Calculated properties

A surface O atom (bonded to Si, and to Zr of the adsorbate; accepting an H bond from O; 0.6 Å below the adsorbate-free surface's top heavy atom; one of 2 alike) beside the adsorbed product of the step O-H* + O-Zr(C5H5)(NMe2)2* → (O)2Zr(C5H5)(NMe2)* + HNMe2 (earlier: ZrCp(NMe2)3 binds at O-H and loses NMe2 as HNMe2) on amorphous SiO₂ with 4.1 OH groups/nm² (coverage = 0.69/nm2) was studied in HSE06 ΔSCF on r²SCAN+rVV10 geometries (remark: its lab check passed, but had no case like this; one small patch, and a learned potential made the glass; the surface is metastable, as it has a lower form; the product may have lower forms), where its core-level O 1s binding energy (from the vacuum level of the adsorbate-free surface, calibrated to one measured line) equals 536.98 eV and its core-level O 1s binding-energy shift (relative to the substrate's own line) equals -1.19 eV.